Compound; Symmetry; System; Method; Remark; Result
tetragonal lithium silver aluminum selenide LiAgAl₂Se₄; I4̄, tetragonal; -; DFT-PBEsol; -; mean atomic volume 23.5 Å^3/atom
hexagonal Cu-Zn compound CuZn₁₅; P6̄m2, hexagonal; substitutional tin on the zinc site (site 1 of 5), 1 in every 45 substituted; r²SCAN+rVV10; doubtful; energy of substitution 1.51 eV
hexagonal cobalt silicide Co₃Si; P6₃/mmc, hexagonal; substitutional tin on the cobalt site, 1 in every 18 substituted; DFT (r2SCAN); -; DOS near E_F (about ±0.4 eV) 1.051 states/eV per atom
tetragonal palladium telluride Pd₄Te (110); P4̄2₁c, tetragonal; 11.4 Å thin film; DFT (r2SCAN); -; "average nearest-neighbor distance 2.646 Å; distance between the top and bottom atomic planes of the slab 9.710 Å; min. internuclear distance 2.606 Å"
monoclinic tantalum molybdenum carbide Ta₂Mo₂C₃ (001); C2/m, monoclinic; 15.6 Å thin film; DFT (r2SCAN); -; DOS near E_F (about ±0.2 eV) 0.386 states/eV per atom
tetragonal Sc-Pt-In compound Sc₅PtIn₄; P4/mmm, tetragonal; -; DFT-PBEsol; -; mean atomic volume 20.8 Å^3/atom
monoclinic KCNSe (010); P2₁/c, monoclinic; 11.2 Å thin film; DFT (r2SCAN); doubtful: the cell isn't fully relaxed; surface energy γ 0.14 J/m2
tetragonal In-Sn compound InSn (110); I4₁/amd, tetragonal; 8.6 Å thin film; DFT (LDA); doubtful: it includes the strain energy of another functional's geometry; surface energy γ 0.56 J/m2
Cu2Ni3Ge2; R-3m; neutral H interstitial, 28-atom cell; DFT-PBEsol; -; DOS near E_F (about ±0.4 eV) 0.421 states/eV per atom
tetragonal Mn-Fe-Sn compound MnFeSn₄; I422, tetragonal; substitutional rhenium on the manganese site, 1 in every 4 substituted; DFT (r2SCAN); -; "a 6.670 Å; length of lattice vector c 5.394 Å; ⟨d_NN⟩ (dopant site, 10-fold coordination) 2.797 Å; relative change in volume per atom -0.505 %"
Mn2Fe2Co; Fmmm; -; PET-OMat-S (machine-learned potential); -; mean atomic volume 11.2 Å^3/atom
Pd2SnPbF12; R-3m; -; DFT-PBEsol; -; mean atomic volume 13.1 Å^3/atom
tetragonal Pt-Zn-Sn compound Pt₉ZnSn₂; P4/mmm, tetragonal; -; DFT (r2SCAN); -; DOS near E_F (about ±0.4 eV) 0.529 states/eV per atom
orthorhombic Pt-In compound Pt₅In₂; Cccm, orthorhombic; neutral oxygen in an interstitial position, simulation box of 28 atoms; DFT (r2SCAN); -; largest atomic shift in the host crystal 0.300 Å
MnBiSe2Br; -; (001) film, about 13 Å thick, with Sb for the outermost Bi; HSE12; -; largest local magnetic moment (spin contribution) 4.575 μB
orthorhombic Li-Ca-Sc compound Li₃Ca₂Sc₃; Amm2, orthorhombic; -; DFT (LDA); -; "polycrystalline transverse sound velocity 2.606 km/s; Debye temperature derived from elastic moduli 302.1 K"
cubic Cs₂GeBr₆; Fm3̄m, cubic; -; DFT-PBEsol; -; frequency of the lowest Γ-point optical mode (negative values denote imaginary frequencies) 37.97 cm-1
Zr5Ga3O; P63/mcm; Hf substituting for Zr (17-fold site), 1 in 20; r²SCAN+SOC; doubtful: it includes the strain energy of another functional's geometry; energy of substitution 0.27 eV
tetragonal Sc-Cu-Zn-Al compound ScCu₄ZnAl₂; P4/mmm, tetragonal; neutral copper vacancy defect, simulation box of 32 atoms; HSE12s; -; DOS near E_F (about ±0.4 eV) 0.272 states/eV per atom
BaPtSnGe2; I4mm; Pd substituting for Pt, 1 in 5; DFT-PBEsol; -; energy of substitution 0.27 eV
cubic Ru-Pt-Al compound RuPt₇Al₈; Pm3̄m, cubic; -; DFT (r2SCAN); doubtful; "reflectance at 589 nm 48.87 %; refractive index at 589 nm 1.800; optical extinction coefficient at a wavelength of 589 nm 2.498"
triclinic Ba₂HgPSb; P1̄, triclinic; neutral oxygen in an interstitial position, simulation box of 30 atoms; GW (G0W0 from PBEsol); -; "calculated width of the largest electronic gap close to E_F 0.655 eV; calculated energy of the lowest unoccupied state relative to the highest occupied state 0.655 eV"
rhombohedral Zr-Mn-Zn-Cu compound ZrMnZnCu₃; R3m, rhombohedral; -; DFT (r2SCAN); -; mean atomic volume 14.1 Å^3/atom
monoclinic scandium indium sulfide ScInS₃; P2₁/m, monoclinic; -; rVV10; -; mean atomic volume 25.1 Å^3/atom